We ran AM05 on the Zr_Ti defect in InTi2 (I4/mmm) (site fraction 1/18) (remark: doubtful: it includes the strain energy of another functional's geometry) and found that its energy of substitution is 0.16 eV.